ordered GeSn1.5Si0.5N4 (Pm) | GGA-PBE (remark: doubtful: it includes the strain energy of another functional's geometry) | formation enthalpy 0.11 eV per atom
TaNb2CN2 (Imm2) | PET-OMat-S (machine-learned potential) | formation enthalpy -0.87 eV per atom
TaWMoP3 (Amm2) | GGA-PBEsol | formation enthalpy -0.75 eV per atom
ordered InP0.5Sb0.5 (P3m1) | PET-OMat-S (machine-learned potential) | formation enthalpy -0.11 eV per atom